DFT results

When monoclinic Ge3 Si5 W4 (No. 8) is calculated with DFT (PBEsol), the heat of formation is -0.3 eV per atom.

When Pb3Sn2ZnS6 (C2/m) is calculated with HSE06 hybrid DFT, the heat of formation is -0.5 eV per atom.

We ran rVV10 on C6H9N3S2 (P21) (remark: doubtful: the cell isn't fully relaxed) and found that its heat of formation is -0.1 eV per atom.

We ran MACE-MPA-0 (machine-learned potential) on trigonal intermetallic Ag4Cu5Al3 (No. 156) and found that its heat of formation is 0.0 eV per atom.